Computed values

| Compound | Space group | Case | Functional | Atomic volume [Å³/atom] |
|---|---|---|---|---|
| Ta3NbC4 | No. 139 | uniaxial [100] strain of -2.25% | PBEsol | 11 |
| AuCuSn2 | No. 164 | - | PET-OMAD-S (machine-learned potential) | 20 |
| Ba2ZrSnO6 | No. 225 | biaxially strained by +1% in the (001) plane | PET-OMat-S (machine-learned potential) | 15 |
| Ga4C | No. 166 | biaxially strained by -1% in the (0001) plane | r2SCAN | 18 |
| SnSi7C8 | No. 6 | biaxially strained by -0.75% in the (001) plane | GFN1-xTB (tight binding) | 11 |
| CdHg2Zn2S5 | No. 44 | biaxially strained by +0.75% in the (010) plane | PBE | 24 |
| ThCo2H2 | No. 191 | - | PET-OMat-S (machine-learned potential) | 11 |
| Hf2Ti2VN5 | No. 12 | - | r2SCAN | 10 |